Calculated properties

An O atom (neighbours Ga at 1.94 Å (which has 5 O), In at 2.16 Å (5 O), In at 2.16 Å (6 O), Ga at 2.31 Å (5 O)) in amorphous InGaZnO4 (cooled at 3 K/ps) (defect-free, quenched sample 1, 1 eV broadening, energy scale calibrated to ZnO's measured peak) was studied in r2SCAN with half a core hole (remark: such values missed their lab check; a learned potential made the glass), where its oxygen K-edge XAS onset (0.25 Mb cross-section threshold) equals 531.76 eV, its O K-edge XAS centroid (528–548 eV) equals 538.99 eV, its E_peak (O K-edge XAS, peak 1 of 3) equals 534.3 eV, its hν at the 2nd of 3 O K-edge absorption maxima equals 540.0 eV and its O K-edge absorption peak energy (3rd of 3 peaks) equals 545.7 eV.